{"compound": "6H-SiC", "space_group": "P6₃mc", "system": "+0.8% axial strain in the [0001] direction", "experiment": "unstrained SiC (6H, P63mc): band gap 3.02 eV (indirect)", "method": "PBE0@PBE", "calculated band-gap energy [eV]": 3.53}
{"compound": "rock-salt LaSe", "space_group": "Fm-3m", "system": "+1% biaxial strain in the (001) plane", "method": "PET-OMat-S (machine-learned potential)", "remark": "without LO-TO splitting", "highest Γ-point phonon frequency [cm-1]": 178}